DFT results

We ran r2SCAN on r2SCAN+rVV10 geometries on a Ta atom (bonded to 5 F, and to Ir of the surface) of intact adsorbed TaF5 on clean Ir(111) (surface coverage 0.98 nm⁻²) and found that its initial-state Bader charge of Ta (no core hole) is 2.95 e, its net Bader charge of the core-ionized tantalum atom, core-hole charge included is 2.64 e and its extra electrons in the adsorbate's Bader volumes with the core hole relative to the ground state (overestimate of charge transfer) is 1.00. We ran r2SCAN on Ta_i migration in hafnium monocarbide (Fm-3m, cubic) and found that its Bader charge on Ta at the saddle point is 1.25 e, its magnetic moment of Ta at the transition state is 0 μB, its relaxation volume ΔV_rel at the transition state is 29.4 Å³, its shortest Ta–C separation in the transition-state geometry is 1.98 Å and its shortest Ta–Hf separation in the transition-state geometry is 2.29 Å.